rubidium calcium zinc fluoride (Rb2CaZnF6) (Fm-3m, cubic) | DFT-r2SCAN (remark: doubtful) | direction-averaged hole mass mh (harmonic mean): 2.132 mₑ
KInC2O6 (R-3, rhombohedral) | DFT-r2SCAN (remark: doubtful) | direction-averaged hole mass mh (harmonic mean): 3.554 mₑ
Na2CdGeSe3S (Cm, monoclinic) | DFT-PBEsol | direction-averaged hole mass mh (harmonic mean): 0.785 mₑ | VRH shear modulus G: 12.19 GPa | E_VRH: 32.05 GPa | maximum phonon frequency at Γ (simulation cell): 358.4 cm⁻¹ | formation energy referenced to the I-42m phases of Na2CdGeSe4 and Na2CdGeS4: 2.581 meV/atom | polycrystalline Poisson's ratio ν (Hill average): 0.315
strontium oxide (SrO3) (Aea2, orthorhombic) | DFT-PBEsol | direction-averaged hole mass mh (harmonic mean): 2.023 mₑ | VRH shear modulus G: 18.20 GPa | E_VRH: 49.87 GPa | polycrystalline Poisson's ratio ν (Hill average): 0.370 | longitudinal sound velocity vl (polycrystalline): 4.706 km/s